First-principles data

crystal	space group	system	functional	remark	only stable charge state [e]
ordered Ga₀.₇₅Al₀.₂₅P	P-43m, cubic	N on the P site, ordered alloy	r2SCAN with HSE06 band edges	-	0.00
galena (PbS)	Fm-3m	Se on S's site	DD-RSH-CAM	this method missed its lab check	0.00
ordered In₀.₅Al₀.₅P	P-4m2, tetragonal	Ce on the In site	DFT-HSE06	not checked against measurements	0.00
rhombohedral YOF	R-3m	interstitial Li	DD-RSH-CAM	the carriers may be the host's own; a lower state may be missing; a further charge may be stable; this method missed its lab check	1